formula; symmetry; case; method; remark; result
CuCoFe2 (111) surface; I4/mmm; -; DFT-r2SCAN; -; γ_surf 2.5 J/m²
Mg5SeS4; R-3m; temperature: 300; Boltzmann equation in the hybrid HSE06; -; "HSE06 lattice thermal conductivity κ_lat at 300 K, averaged over x, y and z 5.7 W/(m K); phonon thermal conductivity κ_ph in the direction where it is lowest, from the Boltzmann equation with HSE06 at 300 K 4.61 W/(m K); highest-to-lowest directional ratio of lattice thermal conductivity κ_l at 300 K obtained by solving the BTE with HSE06 1.35; mean frequency-normalised phonon linewidth at 300 K from HSE06 Boltzmann transport 1.85 %; relative coherence contribution to the lattice thermal conductivity at 300 K (BTE, HSE06) 9.09 %"
Al2Cu2Se3S; C2; -; r²SCAN+rVV10; -; average volume per atom 21 Å³/atom
Tl5Au6Cs3; Immm; -; DFT-r2SCAN; -; "theoretical density 10.08 g/cc; ΔE vs. competing phases 41 meV per atom; atomization energy per atom 2.54 eV atom⁻¹; density of states at the Fermi energy 0.34 per eV per atom"
CuMgLa; P-62m; -; DFT-r2SCAN; -; "rigidity modulus 16 GPa; Young modulus 43 GPa"
Ag2CdGeTe4; Pc; temperature: 600, bands: hse06, carriers: holes, doping: 19; r²SCAN's bands fitted to HSE06's (with spin-orbit coupling); -; band gap used in the calculation (HSE06 with spin-orbit coupling) 0.73 eV
ZrLa2O5; Pnma; -; DFT-r2SCAN; -; r2SCAN-calculated ε_inf 4.97
Os3Mn; P63/mmc; -; DFT-r2SCAN; -; average volume per atom 14 Å³/atom
Pd4La2Si3P; P4mm; -; DFT-r2SCAN; -; K_0 129 GPa
double perovskite WNiCa2O6; -; -; r²SCAN+U; -; frequency of the lowest-lying optical mode 88 cm^-1
SnCu2SeS2; Cc; -; DFT-HSE06; -; average volume per atom 21 Å³/atom
Pd5Ag4; I4/mmm; (411) surface; DFT-r2SCAN; -; workfunction 4.8 eV
vysotskite (PdS); P42/m; (352) surface plane; DFT-r2SCAN; may be polar; γ_surf 1.0 J/m²
Al3Ta2Hf2; P6/mmm; -; DFT-r2SCAN; -; "hyperbolic bandwidth 0.00 eV; CIE 1976 a,b chroma 3; CIE L* 83; redness (a*) -2; CIELAB b* 2; smallest eigenvalue of the plasma frequency tensor 2.77 eV"
Rh3Ca2P; R-3m; -; phonons alone in r²SCAN, at 300 K; -; "electron λ_mfp (300 K, r2SCAN, any SOC correction applied) 5.0 nm; ρ_ph(300 K) 36.50 uOhm cm"
VScO3; Pnma; -; DFT-HSE06; -; "HSE06 maximum zone-center phonon frequency without the non-analytical term correction 724 cm^-1; IR intensity of the strongest mode (HSE06) 863 km/mol per formula unit; total IR intensity per unit volume (HSE06) 103.41 km/mol per Å³; HSE06 IR intensity ratio I_max/ΣI 16 %"